rev-vdW-DF2 gives CH$_2$COH on Ir(111) a shortest bond from adsorbate C to surface Ir of 1.93 Å, a C-H bond length within the adsorbate of 1.10 Å, a C-C bond length within the adsorbate of 1.48 Å, a C-O bond length within the adsorbate of 1.32 Å and a O-H bond length within the adsorbate of 0.98 Å.